Simulation summary

At the DFT-r2SCAN level, Sr3Al2WO9 in P-3m1 (at 600 K) shows a phonon frequency at 50% of cumulative κ_lat (grain size 100 nm) of 112 cm^-1 and a phonon frequency at 90% of cumulative κ_lat (grain size 100 nm) of 389 cm^-1.